Calculated properties

Q: What does G0W0@ωB97X-D3(BJ)//ωB97X-D3(BJ) give for gaseous BH3(AsH3) (name: (arsine)trihydridoboron) (remark: not checked against measurements)?
A: The BE of occupied level 5 (levels counted from the highest, degeneracies grouped) is 22.3 eV.

Q: What does G0W0@ωB97X-D3(BJ)//ωB97X-D3(BJ) give for gaseous B(NH2) (name: amidoboron) (remark: not checked against measurements)?
A: The BE of occupied level 5 (levels counted from the highest, degeneracies grouped) is 28.8 eV.